At the r2SCAN on HSE06 geometries level, an oxygen vacancy complexed with a titanium dopant on a zirconium site (VO–TiZr) in monoclinic ZrO$_2$ (q = -1, S = 1/2, 3-fold coordinated O site with a mean Zr–O distance of 2.09 Å, approximate C1 symmetry) shows a net spin magnetization summed over all O sites of 0.07 electrons, a net spin magnetization summed over all Ti sites of 1.06 electrons and a net spin magnetization summed over all Zr sites of -0.13 electrons.